compound	symmetry	theory	calculated band gap [eV]
rhombohedral Sr6YScB6O18	R-3	GW (G₀W₀@r2SCAN)	8.06
CoMnCr2Se6	R3	HSE06	0.00
orthorhombic PdRh6Mo5	Immm	r²SCAN	0.00
C14H14F2N2NiO10S2	P-1	HSE06	4.30
Tl2U3TiO12	R-3m	HSE06	3.51
Na2MnTi2Te6	C2/m	HSE06	0.31
monoclinic YAgS2O8	P21/m	HSE06	5.05
CsMgInAs2	C2/m	HSE06	1.38
rhombohedral TaCs2Te3O12	R-3m	r²SCAN	0.00
Ta5Ga4	P63/mcm	r²SCAN	0.00
orthorhombic MnLaN2	Pmmn	r²SCAN	0.47
KTl2InF6	I4/m	HSE06	5.19
CuPdIrS4	Imma	HSE06	0.00
orthorhombic (NH4)4P4S8·2H2O	Pbam	HSE06	3.57
rhombohedral RhCuLa2O6	R-3	HSE06	0.84
orthorhombic URb2F6	Immm	HSE06	3.52
Ti5Ge	Cmmm	r²SCAN	0.00
orthorhombic CoHfSi3	Cmmm	r²SCAN	0.00
cubic Cd7HgTe8	F-43m	GW (G₀W₀@r2SCAN)	1.45
orthorhombic SnMg2GeN4	Pmn21	GW (G₀W₀@r2SCAN)	3.09
maricite-type VMgAgO4	-	HSE06	3.82
rhombohedral Mg4Te3Se	R3m	HSE06	2.84
tetragonal Al5TaTi2	I4/mmm	r²SCAN	0.00
tetragonal In9ScY2	P4/mmm	r²SCAN	0.00